DFT results

Calculations on cubic RuCuAl₆ in Fm3̄m with HSE06 yield a volume of 14 Å³ per atom.

With PET-OMAD-S (machine-learned potential), we obtain for ZrNi4Ag in F-43m (+2.4% biaxial strain in the (001) plane, other dimensions held) an energy relative to the unstrained cell of 17.21 meV/atom and a mean in-plane stress, positive in tension of 8.512 GPa.